Formula, Symmetry, Method, Spectral width of the indefinite-permittivity range [eV], ⟨ε_2^inter⟩ (800–2500 nm)
SrPdIn2 intermetallic, Cmcm, DFT (r2SCAN), 0.00, 29
Y6AsP2Te3, C2/m, r2SCAN+rVV10, 0.51, 3.2
La3Mg2Ga9 intermetallic, Immm, DFT (r2SCAN), 0.00, 49
Y2Ni4GaSn3 intermetallic, P-4m2, DFT (r2SCAN), 0.00, 28
CaNiGeN, P4/nmm, DFT (r2SCAN), 0.00, 6.8
Ca4Ag3 intermetallic, R-3m, DFT (r2SCAN), 0.00, 38
Sc2PtZn3, Fmmm, DFT (r2SCAN), 0.00, 39
La2Pd2Al3, C2/m, DFT (r2SCAN), 0.00, 41